When the NbO₄Sc(100) surface (C2/m) (12.3 Å film) is calculated with r2SCAN+D3(BJ), the ionization potential (IP) is 7.87 eV.

We ran r2SCAN on a slab model of the (11-20) surface of Ca₂F₂S (about 10 Å thick (on the ordered crystal's own axes), with Sr for the outermost Ca) and found that its theoretical minimum direct energy gap is 3.279 eV.

We ran PET-OMat-S (machine-learned potential) on a neutral yttrium-on-palladium antisite defect (YPd) (next to 8 Pd and 4 Y) in LaPd₆Y (P4/mmm) (32-atom cell, from the pure elements) and found that its formation energy is 0.35 eV.

When the Cl₃Li₂Tl(010) surface (Immm) (12.8 Å film) is calculated with PBEsol, the conduction band minimum below the vacuum level is 2.86 eV.

When the F₅Rb₂Ti(100) surface (Immm) (10.0 Å film) is calculated with PBEsol, the ionization potential (IP) is 1.58 eV.

When zinc incorporated on the carbon sublattice (ZnC) in BC₄CuN₄ (P-43m) (1 in 16) is calculated with r2SCAN (remark: doubtful), the theoretical largest spacing between adjacent energy levels near the Fermi level is 1.614 eV.

When the Au₄BaSr(100) surface (Immm) (9.5 Å film) is calculated with r2SCAN (remark: doubtful), the DOS near EF (about ±0.2 eV) is 0.298 states/eV per atom.

We ran PBEsol on Mg2CdHgSe4 (Cm) and found that its volume is 27.3 Å3/atom.

When a slab model of the (100) surface of Pd₄Si₄Sr (about 8 Å thick (on the ordered crystal's own axes), with Ni for the outermost Pd) is calculated with PBEsol, the average distance from each atom to its closest neighbor is 2.374 Å, the thickness excluding van der Waals radii is 6.931 Å and the substituent–host nearest-neighbor distance in the film is 2.197 Å.

We ran HSE06 on neutral interstitial bismuth (Biᵢ) in Bi₂NiO₆ (Pnnm) (36-atom cell, from the pure elements) (remark: doubtful: it includes the strain energy of another functional's geometry) and found that its formation energy is -2.44 eV.

We ran r2SCAN on HfPd₂Pt (I4/mmm) and found that its volume is 16.0 Å3/atom.

When the F₄K₂Pd(110) surface (C2/m) (10.0 Å film) is calculated with MS1 (remark: doubtful: it includes the strain energy of another functional's geometry), the specific surface energy is 0.31 J/m2.

When selenium incorporated on the oxygen sublattice (SeO) (site 1 of 3) in O₃U (P2₁2₁2₁) (1 in 24) is calculated with HSE06, the theoretical largest spacing between adjacent energy levels near the Fermi level is 2.198 eV and the theoretical energy gap between occupied and unoccupied states is 2.198 eV. As measured, undoped O3U (phase not stated) has a band gap of 2.3 eV.

When As₃Cd₂KMg₂ (R-3m) is calculated with PET-MAD-S 1.6 (machine-learned potential), the elastic modulus C44 is 23.04 GPa, the Poisson's ratio (Hill) is 0.228, the longitudinal sound velocity vl (polycrystalline) is 4.140 km s⁻¹, the polycrystalline shear wave velocity is 2.458 km s⁻¹ and the Debye temperature (elastic) is 275.5 K.

We ran r2SCAN+SOC on Zn substituting for Mg in Mg2Ag5Cu (Pbam) (1 in 8) and found that its DOS near EF (about ±0.4 eV) is 0.274 states/eV per atom.

When the (11-20) surface of Mg3Pd (P63/mmc) (9.2 Å film) is calculated with LDA, the work function φ is 3.99 eV.